First-principles data

| compound | symmetry | case | method | remark | result |
|---|---|---|---|---|---|
| alpha2-ZnAu3 | - | - | r²SCAN, from the Fermi surface | - | directionally averaged Drude plasma energy 5.07 eV |
| ordered In0.5Ga1.5O3 | R3 | temperature: 900, bands: hse06, carriers: electrons, doping: 19 | AMSET without the carriers' screening of phonons (r²SCAN's bands fitted to HSE06's, with spin-orbit coupling) | - | AMSET thermopower at n = 10¹⁹ cm⁻³ and T = 900 K -240 uV/K; AMSET power factor at 900 K and optimal electron doping 2.6 μW/(cm K²); AMSET power factor at 900 K and optimal electron doping along the most favourable axis 2.7 μW/(cm K²); ratio of the maximum n-type power factor along the best axis to the worst-axis power factor at the same carrier concentration (AMSET, 900 K) 1.0; peak n-type ZT at 900 K with an assumed lattice thermal conductivity 0.19 |
| CuAg2SbSe4 | I-42m | - | DFT-r2SCAN | - | formation energy from the elements -0.16 eV atom⁻¹ |
| Pd5InP | P4/mmm | - | DFT-r2SCAN | - | transport spin polarisation Pt (negative for minority spin) 0.00 %; smallest principal plasma frequency 3.15 eV; intraband plasma frequency maximised over crystal directions 3.83 eV; resistivity scaling figure of merit ρ0 × λ 29.9 10⁻¹⁶ Ω m²; product of bulk resistivity and mean free path along the most favourable axis 22.4 10⁻¹⁶ Ω m²; resistivity times electron mean free path along the axis where the product is largest 36.0 10⁻¹⁶ Ω m² |
| ordered Sn0.25Ge0.5Si0.25 | I-42d | - | DFT-r2SCAN | - | r2SCAN-BTE κl ∥ a at 300 K 30.49 W/m-K; r2SCAN lattice thermal conductivity κL in the b direction at 300 K from the phonon Boltzmann equation 30.49 W/m-K; κL,c(300 K) from DFT (r2SCAN) + phonon BTE 26.14 W/m-K; r2SCAN BTE mean free path Λ50 at 50% thermal conductivity accumulation at 300 K 413.3 nm; isotropic average of the lattice thermal conductivity tensor at 300 K without isotopic disorder (phonon Boltzmann equation, r2SCAN meta-GGA) 33.28 W/m-K; relative weight of four-phonon processes in the scattering of heat-conducting phonons at 300 K (r2SCAN Boltzmann transport) 8.7 % |
| Ta2Os5SiB2 | P4/mbm | gap: HSE06, wavelength: 248, period: 100, width: 30, height: 150 | an index that was given by hand | with an index that was given by hand | wire-grid polarizer extinction ratio at 248 nm 33.3 dB; 248 nm transmittance as a wire-grid polarizer 49 %; index of refraction of the film at 248 nm 2.38; Im(ñ) of the film at 248 nm 2.94 |
| InCdSbTe | Cc | - | r²SCAN+rVV10 | - | magnetization M 0.00 μB/atom |
| L12 AuPd3 | - | - | r²SCAN, for its lowest face | - | surface energy 1.39 J/m^2; work function Φ 5.29 eV |
| Al4Dy3 | Immm | - | DFT-r2SCAN | - | ρ_calc 6.22 g/cm^3; decomposition energy (negative if stable) 36 meV/atom; total density of states (TDOS) at EF 0.48 per eV per atom |
| (100)-oriented Sn5Ir3Er2 surface | Cmc21 | - | DFT-r2SCAN | - | work function φ 4.33 eV |
| monoclinic silver orthovanadate | - | - | r²SCAN+rVV10 | - | B0 79 GPa |
| Mo2Nb3Ta2 | I4mm | - | DFT-r2SCAN | - | V/N 17.2 Å^3/atom |
| Cu5Sc4La | P4/mmm | - | r²SCAN, with independent particles | - | Im(ñ) of the film at 365 nm 2.01; index of refraction of the film at 365 nm 2.34 |
| ordered Mg0.75Cd0.25O | Pmn21 | - | strained cells' stresses (r²SCAN) | - | longitudinal (P-wave) modulus fed into AMSET 176 GPa |
| Zn2PI | I-42d | - | DFT-r2SCAN | - | lattice thermal conductivity along the most conductive direction at 300 K (BTE, r2SCAN) 1.13 W/m-K |
| Fe5SiO8 | R3m | - | r²SCAN+U | - | position of the strongest IR band 774 cm^-1; integrated intensity of the strongest infrared band 2346 km/mol per formula unit; ΣI_IR/V (all modes) 78.10 km/mol per Å³; strongest IR peak intensity normalized to the sum of all IR intensities 21 %; highest zone-centre vibrational wavenumber excluding the longitudinal-optical (LO) shift 785 cm^-1 |